DFT results

crystal  symmetry  system  theory  remark  result
Fe₃Cu₄  R3  ε_biax = +3% in the (101̄0) plane  PET-OMat-S (machine-learned potential)  -  energy relative to the unstrained cell 14.54 meV/atom; mean in-plane stress, positive in tension 6.385 GPa
spinel Ge₂SiN₄  -  ε_biax = -1.5% in the (001) plane  DFT-PBEsol  -  energy relative to the unstrained cell 6.815 meV/atom; mean in-plane stress, positive in tension -7.738 GPa
CoNiAgCu  Pmm2  -0.5% uniaxial strain along [001]  MACE-MPA-0 (machine-learned potential)  -  energy relative to the unstrained cell 0.155 meV/atom; uniaxial stress, positive in tension -0.768 GPa
scheelite-type yttrium orthovanadate  -  ε_[001] = -3%, uniaxial  DFT-r2SCAN  -  energy relative to the unstrained cell 6.147 meV/atom; uniaxial stress, positive in tension -5.464 GPa
Ti4AlN3  P63/mmc  +5.4% shear strain between [1-100] and [11-20]  DFT-HSE06  -  energy relative to the unstrained cell 16.74 meV/atom; shear stress 8.364 GPa
stannite Cu₂CdGeTe₄  -  ε_biax = +2.4% in the (001) plane  PET-OMAD-S (machine-learned potential)  -  energy relative to the unstrained cell 5.342 meV/atom; mean in-plane stress, positive in tension 1.241 GPa
stannite copper cadmium tin sulfide  I4̄2m  uniaxial [100] strain of +1%, laterally clamped  DFT-r2SCAN  -  energy relative to the unstrained cell 0.477 meV/atom; uniaxial stress, positive in tension 0.907 GPa
Fe₃CoMn₂  C2/m  ε_biax = -1.6% in the (001) plane  CHGNet 0.3.0 (machine-learned potential)  -  energy relative to the unstrained cell 3.996 meV/atom; mean in-plane stress, positive in tension -3.940 GPa
ordered SnS₀.₇₅Te₀.₂₅  Amm2  ε_biax = -0.8% in the (100) plane  mBEEF  -  energy relative to the unstrained cell 1.035 meV/atom; mean in-plane stress, positive in tension -0.642 GPa
Al₆N₂P₃As  P3m1  ε_biax = -1% in the (0001) plane  PET-OMat-S (machine-learned potential)  -  energy relative to the unstrained cell 1.875 meV/atom; mean in-plane stress, positive in tension -1.713 GPa
Cd3Zn5S6Te2  P3m1  +1.6% biaxial strain in the (0001) plane, other dimensions held  DFT-PBEsol  -  energy relative to the unstrained cell 5.057 meV/atom; mean in-plane stress, positive in tension 2.097 GPa
AlGa₂N₃  Cmc2₁  ε_[001] = -1.5%, uniaxial  PET-OMAD-S (machine-learned potential)  -  energy relative to the unstrained cell 2.618 meV/atom; uniaxial stress, positive in tension -4.948 GPa
Pd₃In₇  Im3̄m  ε_[001] = -1.2%, uniaxial  MACE-MPA-0 (machine-learned potential)  -  energy relative to the unstrained cell 0.933 meV/atom; uniaxial stress, positive in tension -1.128 GPa
Nb₃TeI₇  P3m1  ε_[112̄0] = -1.6%, uniaxial  rev-vdW-DF2  -  energy relative to the unstrained cell 2.232 meV/atom; uniaxial stress, positive in tension -1.359 GPa
Rb₂K₂CdBi₂  R3̄m  ε_biax = +1% in the (101̄0) plane  SevenNet-l3i5 (machine-learned potential)  -  energy relative to the unstrained cell 0.564 meV/atom; mean in-plane stress, positive in tension 0.171 GPa
silicon  Ia3̄  ε_[110] = +3%, uniaxial  DFT-r2SCAN  -  energy relative to the unstrained cell 8.712 meV/atom; uniaxial stress, positive in tension 5.027 GPa
TiAgGa  P6₃/mmc  ε_biax = +0.5% in the (0001) plane  SevenNet-0 (machine-learned potential)  -  energy relative to the unstrained cell 0.466 meV/atom; mean in-plane stress, positive in tension 0.879 GPa
KSrCO3F  P-6m2  -1% biaxial strain in the (0001) plane  DFT-PBEsol  -  energy relative to the unstrained cell 1.597 meV/atom; mean in-plane stress, positive in tension -1.293 GPa
carbon diselenide  P4₂/mnm  +2.25% [110]/[001] shear strain  MACE-MPA-0+D3(BJ) (machine-learned potential)  -  energy relative to the unstrained cell 0.132 meV/atom; shear stress 0.066 GPa
Ag₁₂In₃Bi  Im3̄m  ε_[001] = -3.6%, uniaxial  PET-OMAD-S (machine-learned potential)  -  energy relative to the unstrained cell 2.074 meV/atom; uniaxial stress, positive in tension -0.830 GPa
barium orthosilicate  P2₁/m  -3.6% biaxial strain parallel to (100), zero out-of-plane strain  DFT-PBEsol  doubtful: two programs disagree under PBEsol  energy relative to the unstrained cell 21.08 meV/atom
Y7Ni2TeSe  Imm2  +0.5% uniaxial strain along [001]  DFT-PBEsol  -  energy relative to the unstrained cell 0.147 meV/atom; uniaxial stress, positive in tension 0.340 GPa
ordered CdSe₀.₈Te₀.₂  R3m  ε_biax = -0.5% in the (112̄0) plane  DFT-r2SCAN  -  energy relative to the unstrained cell 0.460 meV/atom; mean in-plane stress, positive in tension -0.367 GPa
C14H14N4O6  P-1  +2.4% uniaxial strain along [010]  r²SCAN+D3(BJ)  -  energy relative to the unstrained cell 0.243 meV/atom; uniaxial stress, positive in tension 0.407 GPa
LaScAl₂O₆  Imm2  +1.6% biaxial strain parallel to (001), zero out-of-plane strain  MACE-MPA-0 (machine-learned potential)  -  energy relative to the unstrained cell 6.980 meV/atom; mean in-plane stress, positive in tension 6.389 GPa
ZnAl₄As₄S  R3m  ε_biax = -2.4% in the (0001) plane  MACE-MPA-0+D3(BJ) (machine-learned potential)  -  energy relative to the unstrained cell 12.86 meV/atom; mean in-plane stress, positive in tension -3.941 GPa
LaAuSbBi  Pmm2  ε_[001] = -2%, uniaxial  PET-OMAD-S (machine-learned potential)  -  energy relative to the unstrained cell 1.560 meV/atom; uniaxial stress, positive in tension -0.948 GPa
SnTaO₃  C2  +1.6% biaxial strain parallel to (100), zero out-of-plane strain  DFT-PBEsol  -  energy relative to the unstrained cell 2.857 meV/atom; mean in-plane stress, positive in tension 2.216 GPa
Sn₇S₆Se  R3̄  ε_biax = +2.25% in the (112̄0) plane  DFT-PBEsol  -  energy relative to the unstrained cell 7.008 meV/atom; mean in-plane stress, positive in tension 2.068 GPa
PtAgCuAl  Pmmm  ε_biax = +1.6% in the (001) plane  EAM (force field)  doubtful: it relaxed to a cell whose proportions differ from the given one's by over 8%  energy relative to the unstrained cell 3.183 meV/atom; mean in-plane stress, positive in tension 2.083 GPa
Ba6Se4S  C2/m  -1% biaxial strain in the (100) plane  DFT-r2SCAN  -  energy relative to the unstrained cell 1.569 meV/atom; mean in-plane stress, positive in tension -0.581 GPa
Ti₆Fe₂Co₃Ir  I4mm  ε_biax = -3% in the (110) plane  DFT-r2SCAN  doubtful  energy relative to the unstrained cell 25.05 meV/atom; mean in-plane stress, positive in tension -9.856 GPa